First-principles data

r2SCAN+rVV10 predicts that In4Sb3Se in I-42m has an electrons per atom (filled shells, In 5s) of 1.2, a band centre from the Fermi level (filled shells, In 5s) of -6.66 eV, an electrons per atom (filled shells, In 5p) of 1.7, an electrons per atom (filled shells, Sb 5s) of 1.5, a band centre from the Fermi level (filled shells, Sb 5s) of -10.34 eV and an electrons per atom (filled shells, Sb 5p) of 3.5. r2SCAN predicts that CoNiCuSi in F-43m has an electrons per atom (filled shells, Si 3p) of 3.2 and a band centre from the Fermi level (filled shells, Si 3p) of -4.94 eV. r2SCAN predicts that Ga4Al2Bi in C2/m has an electrons per atom (filled shells, Bi 6s) of 1.8, a band centre from the Fermi level (filled shells, Bi 6s) of -10.43 eV, an electrons per atom (filled shells, Bi 6p) of 2.7 and a band centre from the Fermi level (filled shells, Bi 6p) of -3.09 eV. r2SCAN predicts that Na3Eu(PO4)2 in C2/m has an electrons per atom (filled shells, O 2p) of 5.0 and a band centre from the valence band top (filled shells, O 2p) of -2.52 eV. r2SCAN gives CsFe2As2 in I4/mmm an electrons per atom (filled shells, Cs 5p) of 6.0, a band centre from the valence band top (filled shells, Cs 5p) of -9.35 eV, an electrons per atom (filled shells, Fe 3d) of 6.6, a band centre from the valence band top (filled shells, Fe 3d) of -3.04 eV, an electrons per atom (filled shells, As 4s) of 1.7 and a band centre from the valence band top (filled shells, As 4s) of -10.93 eV. r2SCAN gives ScRh2P2 in I4/mmm an electrons per atom (filled shells, Sc 3d) of 1.9, a band centre from the Fermi level (filled shells, Sc 3d) of -2.83 eV, an electrons per atom (filled shells, Rh 4d) of 8.4, a band centre from the Fermi level (filled shells, Rh 4d) of -3.79 eV, an electrons per atom (filled shells, P 3p) of 3.5 and a band centre from the Fermi level (filled shells, P 3p) of -5.95 eV. r2SCAN gives ScHf2Fe4Ge4 in Immm an electrons per atom (filled shells, Ge 4s) of 1.4, a band centre from the Fermi level (filled shells, Ge 4s) of -9.58 eV, an electrons per atom (filled shells, Ge 4p) of 3.2 and a band centre from the Fermi level (filled shells, Ge 4p) of -3.66 eV. r2SCAN+rVV10 predicts that Y3Te4 in Pbam has an electrons per atom (filled shells, Y 4d) of 2.0, an electrons per atom (filled shells, Te 5s) of 1.7, a band centre from the Fermi level (filled shells, Te 5s) of -11.87 eV, an electrons per atom (filled shells, Te 5p) of 4.6 and a band centre from the Fermi level (filled shells, Te 5p) of -3.46 eV. r2SCAN gives Na2SrMg(PO4)2 in P21/c an electrons per atom (filled shells, P 3p) of 1.0, a band centre from the valence band top (filled shells, P 3p) of -4.80 eV, an electrons per atom (filled shells, O 2p) of 5.2 and a band centre from the valence band top (filled shells, O 2p) of -2.49 eV. r2SCAN predicts that K2SiTe3O12 in R-3m has an electrons per atom (filled shells, Te 5p) of 1.3, a band centre from the valence band top (filled shells, Te 5p) of -6.18 eV, an electrons per atom (filled shells, O 2p) of 5.1 and a band centre from the valence band top (filled shells, O 2p) of -2.81 eV. r2SCAN+U gives HgMnTeO6 in P312 an electrons per atom (filled shells, Hg 5d) of 9.9, a band centre from the valence band top (filled shells, Hg 5d) of -4.47 eV, an electrons per atom (filled shells, Mn 3d) of 4.8, a band centre from the valence band top (filled shells, Mn 3d) of -3.85 eV, an electrons per atom (filled shells, Te 5s) of 0.7 and a band centre from the valence band top (filled shells, Te 5s) of -9.62 eV. r2SCAN gives Cu4Te2SeS in I-42m an electrons per atom (filled shells, Cu 3d) of 9.6, a band centre from the Fermi level (filled shells, Cu 3d) of -2.69 eV, an electrons per atom (filled shells, Te 5s) of 1.8, a band centre from the Fermi level (filled shells, Te 5s) of -11.45 eV, an electrons per atom (filled shells, Te 5p) of 4.4 and a band centre from the Fermi level (filled shells, Te 5p) of -2.96 eV. r2SCAN predicts that La3NiAlS7 in P63 has an electrons per atom (filled shells, La 5d) of 1.7, an electrons per atom (filled shells, La 4f) of 0.2, a band centre from the valence band top (filled shells, La 4f) of -1.55 eV, an electrons per atom (filled shells, Ni 3d) of 8.5, a band centre from the valence band top (filled shells, Ni 3d) of -2.13 eV and an electrons per atom (filled shells, Al 3p) of 1.6. r2SCAN predicts that SrLaRh2O6 in Pmn21 has an electrons per atom (filled shells, La 5d) of 1.2, a band centre from the Fermi level (filled shells, La 5d) of -4.02 eV, an electrons per atom (filled shells, La 4f) of 0.2, a band centre from the Fermi level (filled shells, La 4f) of -2.83 eV, an electrons per atom (filled shells, Rh 4d) of 7.1 and a band centre from the Fermi level (filled shells, Rh 4d) of -3.07 eV. r2SCAN predicts that LaCo8P5 in Pmmn has an electrons per atom (filled shells, La 5d) of 2.4, a band centre from the Fermi level (filled shells, La 5d) of -3.56 eV, an electrons per atom (filled shells, La 4f) of 0.3, a band centre from the Fermi level (filled shells, La 4f) of -2.15 eV, an electrons per atom (filled shells, Co 3d) of 7.9 and a band centre from the Fermi level (filled shells, Co 3d) of -2.39 eV. r2SCAN predicts that La2Zn4GeSi3 in P-4m2 has an electrons per atom (filled shells, Ge 4s) of 1.6, a band centre from the Fermi level (filled shells, Ge 4s) of -8.87 eV, an electrons per atom (filled shells, Ge 4p) of 3.1, a band centre from the Fermi level (filled shells, Ge 4p) of -3.72 eV, an electrons per atom (filled shells, Si 3p) of 3.5 and a band centre from the Fermi level (filled shells, Si 3p) of -3.46 eV. r2SCAN+rVV10 predicts that RbCrP2Se7 in C2 has an electrons per atom (filled shells, Rb 4p) of 6.0, a band centre from the valence band top (filled shells, Rb 4p) of -10.65 eV, an electrons per atom (filled shells, Cr 3d) of 4.7, a band centre from the valence band top (filled shells, Cr 3d) of -1.78 eV, an electrons per atom (filled shells, P 3p) of 3.0 and an electrons per atom (filled shells, Se 4p) of 4.5. r2SCAN gives Na3ZnB5O10 in P21/c an electrons per atom (filled shells, Zn 3d) of 9.9, a band centre from the valence band top (filled shells, Zn 3d) of -3.55 eV, an electrons per atom (filled shells, B 2p) of 1.1, a band centre from the valence band top (filled shells, B 2p) of -4.91 eV, an electrons per atom (filled shells, O 2p) of 5.0 and a band centre from the valence band top (filled shells, O 2p) of -2.91 eV. r2SCAN+rVV10 predicts that C16H22Ce2O14P4 in P-1 has an electrons per atom (filled shells, C 2p) of 2.8, a band centre from the valence band top (filled shells, C 2p) of -6.53 eV, an electrons per atom (filled shells, P 3p) of 1.2, a band centre from the valence band top (filled shells, P 3p) of -7.89 eV, an electrons per atom (filled shells, O 2p) of 4.9 and a band centre from the valence band top (filled shells, O 2p) of -5.85 eV. r2SCAN predicts that Y2NiIr2 in Immm has an electrons per atom (filled shells, Y 4d) of 2.0, a band centre from the Fermi level (filled shells, Y 4d) of -2.79 eV, an electrons per atom (filled shells, Ni 3d) of 8.8, a band centre from the Fermi level (filled shells, Ni 3d) of -1.66 eV, an electrons per atom (filled shells, Ir 5d) of 8.1 and a band centre from the Fermi level (filled shells, Ir 5d) of -2.81 eV. r2SCAN predicts that Sc6Bi2As in P-62m has an electrons per atom (filled shells, Sc 3d) of 2.0, a band centre from the Fermi level (filled shells, Sc 3d) of -1.31 eV, an electrons per atom (filled shells, Bi 6s) of 1.6, a band centre from the Fermi level (filled shells, Bi 6s) of -11.47 eV, an electrons per atom (filled shells, Bi 6p) of 3.9 and a band centre from the Fermi level (filled shells, Bi 6p) of -3.12 eV. r2SCAN predicts that V6PtGa in Pm-3 has an electrons per atom (filled shells, V 3d) of 4.0, a band centre from the Fermi level (filled shells, V 3d) of -1.66 eV, an electrons per atom (filled shells, Pt 5d) of 8.7, a band centre from the Fermi level (filled shells, Pt 5d) of -4.93 eV, an electrons per atom (filled shells, Ga 4s) of 1.2 and a band centre from the Fermi level (filled shells, Ga 4s) of -7.49 eV. r2SCAN+rVV10 gives Cs2Sc2NpTe6 in C2/m an electrons per atom (filled shells, Te 5s) of 1.8, a band centre from the valence band top (filled shells, Te 5s) of -10.13 eV, an electrons per atom (filled shells, Te 5p) of 4.7 and a band centre from the valence band top (filled shells, Te 5p) of -1.62 eV. r2SCAN predicts that Zr2TiGa2 in Immm has an electrons per atom (filled shells, Zr 4d) of 3.0, a band centre from the Fermi level (filled shells, Zr 4d) of -1.41 eV, an electrons per atom (filled shells, Ti 3d) of 2.8, a band centre from the Fermi level (filled shells, Ti 3d) of -1.29 eV, an electrons per atom (filled shells, Ga 4s) of 1.1 and a band centre from the Fermi level (filled shells, Ga 4s) of -6.68 eV. r2SCAN gives β-SnWO4 an electrons per atom (filled shells, Sn 5s) of 1.7, a band centre from the valence band top (filled shells, Sn 5s) of -3.08 eV, an electrons per atom (filled shells, Sn 5p) of 1.0, a band centre from the valence band top (filled shells, Sn 5p) of -3.31 eV, an electrons per atom (filled shells, W 5d) of 3.2 and a band centre from the valence band top (filled shells, W 5d) of -4.67 eV. r2SCAN+rVV10 gives Sr2BiInTe5 in Cmc21 an electrons per atom (filled shells, Te 5s) of 1.8, a band centre from the valence band top (filled shells, Te 5s) of -10.38 eV, an electrons per atom (filled shells, Te 5p) of 4.8 and a band centre from the valence band top (filled shells, Te 5p) of -1.85 eV. r2SCAN+U predicts that CaLa2FeO6 in P-1 has an electrons per atom (filled shells, O 2p) of 4.9 and a band centre from the valence band top (filled shells, O 2p) of -2.33 eV. r2SCAN gives MgRuCuZn in Pmmm an electrons per atom (filled shells, Ru 4d) of 8.1, a band centre from the Fermi level (filled shells, Ru 4d) of -1.80 eV, an electrons per atom (filled shells, Cu 3d) of 9.8, a band centre from the Fermi level (filled shells, Cu 3d) of -3.07 eV, an electrons per atom (filled shells, Zn 3d) of 10 and a band centre from the Fermi level (filled shells, Zn 3d) of -7.14 eV. r2SCAN gives Na2InTiS4 in P2/m an electrons per atom (filled shells, In 5s) of 0.9, a band centre from the valence band top (filled shells, In 5s) of -7.12 eV, an electrons per atom (filled shells, In 5p) of 1.6, an electrons per atom (filled shells, Ti 3d) of 2.5, a band centre from the valence band top (filled shells, Ti 3d) of -2.60 eV and an electrons per atom (filled shells, S 3p) of 4.9. r2SCAN+U predicts that Ba3NiRuIrO9 in P-3m1 has an electrons per atom (filled shells, Ba 5p) of 5.9, a band centre from the Fermi level (filled shells, Ba 5p) of -12.05 eV, an electrons per atom (filled shells, Ni 3d) of 8.1, a band centre from the Fermi level (filled shells, Ni 3d) of -4.34 eV, an electrons per atom (filled shells, Ru 4d) of 5.6 and a band centre from the Fermi level (filled shells, Ru 4d) of -5.04 eV. r2SCAN gives BiCuS3 in Pnma an electrons per atom (filled shells, Bi 6s) of 2.0, a band centre from the valence band top (filled shells, Bi 6s) of -11.38 eV, an electrons per atom (filled shells, Bi 6p) of 2.2, an electrons per atom (filled shells, Cu 3d) of 9.7, a band centre from the valence band top (filled shells, Cu 3d) of -2.47 eV and an electrons per atom (filled shells, S 3p) of 4.6. r2SCAN+rVV10 gives C30H35N3O4 in P1 an electrons per atom (filled shells, N 2p) of 3.5 and a band centre from the valence band top (filled shells, N 2p) of -4.88 eV.